Calculated properties

Crystal  Symmetry  System  Method  Result
Fe2 Ta1  No. 227  same cell size and shape as ZrFe₂  GGA-PBEsol  average nearest-neighbour interatomic distance 2.587 Å; mean bond length between the Ta site and its 16 nearest neighbours 2.900 Å
ordered In₀.₅Ga₀.₅Te  No. 140  under uniaxial strain of +0.8% in the [001] direction  PET-OMAD-S (machine-learned potential)  atomic volume 28.5 Å^3/atom
ordered Si₀.₅Ge₀.₅C₇  No. 44  +3% isotropic strain within the (001) plane  PET-OMAD-S (machine-learned potential)  E(ε) − E(0) 27.61 meV atom⁻¹; half-trace of the in-plane stress tensor (compression negative) 20.20 GPa
Au1 Ni1 Sn2  No. 164  -  GGA-PBE  enthalpy of formation -0.23 eV per atom
Li1 Pt6 Zn1  No. 123  -  PET-OMAD-S (machine-learned potential)  Voigt–Reuss–Hill shear modulus 85.86 GPa; E_Hill 225.6 GPa; elastic stiffness constant C11 280.6 GPa; elastic stiffness constant C12 159.9 GPa; elastic stiffness constant C13 163.8 GPa; elastic stiffness constant C33 281.2 GPa
Al3 As1 P1 Sb1  No. 156  under 8 GPa pressure  r²SCAN  atomic volume 22.0 Å^3/atom
ordered Al₂Se₁.₅Te₁.₅  No. 10  -0.75% isotropic strain within the (001) plane  PBE+D3(BJ)  theoretical energy band gap 0.00 eV
N7 Sc4 Y3  No. 12  same cell size and shape as Sc₄In₃N₇  HSE06  theoretical minimum direct band gap 1.434 eV